- Ca$_3$YAl$_8$ (P3m1), neutral interstitial boron atom, 36-atom cell, from the pure elements: DFT-r2SCAN defect formation energy 1.37 eV
- In$_2$ZrBr$_6$ (R$\bar{3}$): rev-vdW-DF2 C$_{44}$ 5.36 GPa, highest Γ-point phonon frequency of the simulation cell 217.1 cm-1, Poisson's ratio (Hill) 0.403